Computed values

Formula; Symmetry; Case; Functional; Remark; Result
Ir(111) with no preadsorbed species; -; "band of the skeletal bend at CH bonded to two C and Ir (mixed with the antisymmetric Ir-C stretch of CH bonded to two C and Ir; the 3rd highest in wavenumber of 4 such; one mode per cell) at the reacting site after the step RuCp2 → Ru(C5H5)* + C5H5*, 1.0 nm² per periodic cell"; r2SCAN+rVV10; "not checked against measurements; the product may have lower forms"; infrared intensity (per cell, field normal to the surface) 0.0 km/mol
reaction Ru(acac)2(CO)2* → Ru(acac)(CO)2* + acac* on Ru(10-15) precovered with 1.2 acac per nm²; -; 1.69 nm² cell, acac: acetylacetonate; optB88-vdW//rev-vdW-DF2; "the same calculation in rev-vdW-DF2 missed its lab check on clean surfaces' barriers; the clean surface was searched harder than the layer; DFT didn't follow the whole path; it binds differently on the clean surface; the clean surface's value is doubtful"; energy of the transition state less that on the clean surface, both relative to the gas 0.82 eV
HfO2/SiO2 gate stack on Si(110); -; "O atom (bonded to 2 Si at 1.68 to 1.75 Å and 1 Hf at 2.20 Å; 4.4 Å from the defect's centre; 1.9 Å into the amorphous SiO2 from the SiO2/HfO2 interface nearest the channel's upper face) at an O vacancy (charge +2; 0.6 Å into the amorphous SiO2 from the SiO2/HfO2 interface nearest the channel's upper face) in a stack"; HSE06 ΔSCF; "atoms' shifts narrowly missed their lab check; one small model of the interface; includes a wider rearrangement of the stack"; core-level O 1s binding-energy shift (relative to the same atom without the defect) 2.86 eV
oxidation of the Si–H bond in SiH3-H by ClO⁻ in water; -; microsolvated by 3 additional H2O, c(etchant) = 1 mol/L, oxidation in multiple steps; ωB97M-V/C-PCM//B3LYP-D4; "this method missed its lab check; the change with temperature is unreliable; only the oxidant's O transfer was searched, and its Cl transfer may be much faster"; log10 of the Eyring rate per bond in s⁻¹ (80 °C, 1 mol/L of etchant) -1.7
the transition state of the gas-phase protolysis SiF4 + H2O2 → SiF3OOH + HF; -; singlet path; ωB97X-D3(BJ); -; "H-F distance (forming bond) 1.18 Å; H-F Mayer bond order (forming bond) 0.45"
GaAs (gallium arsenide); -; Zn–vacancy complex (Zn_Ga–V_As), charge 0, atom: As with 1 Zn at 2.38 Å and 3 Ga at 2.43 to 2.45 Å, 2.4 Å from the defect; r2SCAN ΔSCF; "such values missed their lab check; one k-point can split like atoms by about 0.3 eV"; "core-level As 3d binding-energy shift (relative to the perfect crystal) -0.23 eV; initial-state part of the As 3d shift (relative to the perfect crystal) -0.26 eV; final-state (screening) part of the As 3d shift (relative to the perfect crystal) 0.03 eV"
β-Ga2O3; C2/m; Re-for-Ga substitution, Ga site type: 6 × O at mean 2.00 Å, spin polarization 1 μB at q = +3 and 2 μB at q = +2; DFT-HSE06; "the carrier changes its orbital on the way; such barriers missed their lab check, and real ones can be far lower"; Marcus capture barrier (electron capture at charge +3) 1.10 eV
non-crystalline In-Ga oxide of metal composition In:Ga = 1:5; -; "O atom (bonded to 3 Ga; 2.81 Å from the defect) at an O vacancy (charge 0; the missing O was bonded to 2 In and 2 Ga; nearest metals Ga at 1.0 Å, Ga at 2.2 Å, In at 2.2 Å, In at 2.8 Å and Ga at 3.2 Å)"; DFT-r2SCAN; "such values missed their lab check; a learned potential made the glass"; "quadrupole coupling C_Q of ¹⁷O 6.69 MHz; field-gradient asymmetry η 0.20"
amorphous InGaZnO4 with 6.9 OH per nm²; -; "surface Ga atom (bonded to 5 O; 4.4 Å below the adsorbate-free surface's top heavy atom) beside intact adsorbed Pt(MeCp)Me3, coverage 0.86 per nm²"; r2SCAN on r2SCAN+rVV10 geometries; "one small patch, and a learned potential made the glass; the surface is metastable, as it has a lower form; partly dissociated, with a bond stretched by over 18%; a bond of the surface opens"; "Bader charge of Ga (ground state) 1.92 e; Bader charge of Ga (with the core hole, counting its charge) 2.30 e"
β-phase Si3N4 (0001) surface with areal densities of 6.0 NH2/nm² and 6.0 NH/nm²; -; band of the antisymmetric N-H stretch of weakly hydrogen-bonded NH2 bonded to Si (6 modes per cell) at the reacting site before the step N-H* + HfBr4 → N-HfBr3* + HBr, 1.5 nm² per periodic cell; r2SCAN+rVV10; not checked against measurements; infrared intensity (per cell, field normal to the surface) 22 km/mol
adsorbed W monomer on compressively strained Ag(111) (3%, biaxial); -; -; r2SCAN+rVV10; not checked against measurements; hopping diffusion barrier in the easiest direction 0.024 eV
Al vacancy near the interface of SiO2 on the polar faces of Al0.25Ga0.75N; -; 0.6 Å into the Al0.25Ga0.75N from interface 1, the metal face, (0001), of Al0.25Ga0.75N against SiO2, at a site bonded to 3 N + 1 O; DFT-HSE06; "one site in one model; a metastable level; includes a wider rearrangement of the stack; a broken-symmetry spin state; this method missed its lab check; includes rebonding"; "vertical level above valence band of Al0.25Ga0.75N (charge +1 to 0) 3.42 eV; relaxation energy after the vertical transition (charge +1 to 0) 1.33 eV; mass-weighted displacement ΔQ between the charge states (+1/0) 22.4 amu^½ Å"
MoO2Cl2* → MoO2Cl* + Cl* on Mo(110) already carrying 10.7 × 10¹⁴ O adatoms/cm²; -; slab cell with a surface area of 1.12 nm²; optB88-vdW//rev-vdW-DF2; "the same calculation in rev-vdW-DF2 missed its lab check on clean surfaces' barriers; the layer has a lower arrangement that the search missed; the saddle has no imaginary mode on a rigid slab; the layer rearranges into a higher form than its reference, and a lower one may exist; DFT didn't follow the whole path"; "energy of the transition state relative to the gas-phase reactant -2.58 eV; energy of the transition state less that on the clean surface, both relative to the gas 1.90 eV"
interstitial O near the a-ZrO2/a-Al2O3 interface; -; interface 2, depth 2.6 Å into a-Al2O3, CN(Al) = 2 and CN(O) = 1 for charge +2, CN(Al) = 3 for charge -2; DFT-HSE06; "one site in one model; a metastable level; this method missed its lab check; includes rebonding"; mass-weighted displacement ΔQ between the charge states (+2/+1) 9.4 amu^½ Å
regular Hf-O bond near the HfO2(100) (orthorhombic)/SiO2 (amorphous) interface; -; 0.6 Å into the orthorhombic HfO2 from interface 1, total charge 0, reaction: Hf-O + H2O → Hf-OH + H-O; HISS + transition-state theory with a kT/h prefactor; "one path at one site in one model; a route with other bond changes is lower; not checked against measurements"; "log10 of the zero-point-corrected forward rate per second (at 125 °C) 1.1; log10 of the zero-point-corrected forward rate per second (at 400 °C) 6.2; log10 of the zero-point-corrected reverse rate per second (at 125 °C) 1.7; log10 of the zero-point-corrected reverse rate per second (at 400 °C) 6.5"
aqueous-phase scission of the titanium–oxygen bond in Ti(OH)F2-OTi(OH)3 (a molecular model for TiO2) by the F⁻ ion; -; extra explicit H2O: 3, etchant: 1 mol/L, path: alternative to lowest found, mechanism: metal binds incoming group first; LC-ωPBE-D3(BJ)/SMD//B3LYP-D4; "this method missed its lab check; rough, as a constrained structure stands in for a saddle; the metal has fewer neighbors than in many solids, so may react far more easily than its film; the metal may hold too few waters; ωB97M-V's barriers on metals are below measured ones; forms with a further bridge, which can be much lower, were left out"; Gibbs energy barrier at 25 °C (largest rise from the reactants or any minimum reached first) 44.2 kJ/mol
perovskite-type SrZrO3 incorporating 1 In on the Zr sublattice and 1 H in the interstices per 8 formula units; -; lowest-energy configuration found, zero stress, space group P1, pseudocubic axes a ≤ b ≤ c, single-domain response at 0 K and constant strain; r2SCAN+rVV10 with PBEsol's Born charges and ε∞; "this method missed its lab check; the cell is polar, so this may be a frozen ferroelectric's response"; "mean static permittivity 30.4; static permittivity along a 27.2; static permittivity along b 28.7; static permittivity along c 35.4"
a single O adatom on Al(100); -; -; r2SCAN+rVV10; "this method missed its lab check on barriers; the adatom is metastable, as it's lower once it enters or rearranges the surface; it may sink or react before it hops; the adatom is partly embedded, or the surface buckles under it"; hopping diffusion barrier in the easiest direction 0.357 eV
tetragonal Ti2CN; I41/amd; O_i diffusion, in its stable configuration O displaces N and occupies its site, along [001], where diffusion is fastest; RPBE + harmonic transition-state theory on rescaled r2SCAN geometries and vibrations; "not checked against measurements; the lowest interstitial has a host atom off its site, which may take a high barrier to reach; in the undisturbed crystal it would dissolve less, bind to vacancies much more strongly and perhaps move faster; most of the impurity would be trapped at vacancies, so a measured diffusivity would be lower; reaching this path from the most stable site may cost more"; "log10 of the diffusivity in m²/s (100 °C) -33.8; log10 of the diffusivity in m²/s (400 °C) -22.0; log10 of the diffusivity in m²/s (800 °C) -16.5; activation energy of diffusion (Arrhenius slope at 400 °C) 1.95 eV; log10 of the diffusion prefactor D0 in m²/s (400 °C) -7.4"
reactant complex (RC) of the protolysis Al(CH3O)2F(g) + CH3OH(g) → Al(CH3O)3(g) + HF(g); -; S = 0; PW6B95-D3(BJ)//ωB97X-D3(BJ); not checked against measurements; enthalpy at 298 K relative to the separated reactants -108.9 kJ/mol
SiH3SiHSiH3 adsorbate on Si-terminated Mo3Si(110) bearing 5.9 I atoms nm⁻²; -; slab cell with a surface area of 1.35 nm²; rev-vdW-DF2; an adsorbate has partly split; "shortest bond from adsorbate Si to surface Si 2.33 Å; shortest bond from adsorbate Si to surface Mo 2.54 Å; shortest bond from adsorbate H to surface Si 1.81 Å; shortest bond from adsorbate H to surface Mo 1.82 Å; longest Si-H bond length within the adsorbate 1.67 Å; longest Si-Si bond length within the adsorbate 2.82 Å"
Si; -; Ti interstitial, charge 0, spin 1, about C3v symmetry, nucleus: Ti with 10 Si at 2.43 to 2.78 Å, part of the defect and with the most spin; DFT-HSE06; "transition-metal guests' couplings missed their lab check; the ground state is unsure; much of the isotropic part may be the PAW potential's error; the orbital term is left out, and may be large"; "principal ⁴⁷Ti hyperfine value (smallest in size) 15.4 MHz; principal ⁴⁷Ti hyperfine value (middle in size) 15.4 MHz; principal ⁴⁷Ti hyperfine value (largest in size) 20.4 MHz; core-polarization part of the isotropic ⁴⁷Ti hyperfine coupling 31.5 MHz"
interstitial O near the a-Al2O3/a-InGa3Zn2O8 interface; -; site in a-InGa3Zn2O8 at 6.9 Å from interface no. 2, bound to 2 O in the +2 state and to 1 Ga plus 2 In in the -2 state; DFT-HSE06; "one site in one model; this method missed its lab check; includes rebonding"; "vertical level above valence band of amorphous InGa3Zn2O8 (charge +1 to 0) 3.68 eV; relaxation energy after the vertical transition (charge +1 to 0) 2.12 eV; mass-weighted displacement ΔQ between the charge states (+1/0) 16.1 amu^½ Å"
gaseous Al(MeCp); -; name: (methylcyclopentadienyl)aluminium; binary-encounter-Bethe (BEB) theory on G0W0 levels//ωB97X-D3(BJ); not checked against measurements; "total electron-impact ionization cross section at 50 eV 18.1 Å²; total electron-impact ionization cross section at 70 eV 18.5 Å²; total electron-impact ionization cross section at 100 eV 17.5 Å²; total electron-impact ionization cross section at 200 eV 13.4 Å²; total electron-impact ionization cross section at 500 eV 7.66 Å²; total electron-impact ionization cross section at 1000 eV 4.59 Å²"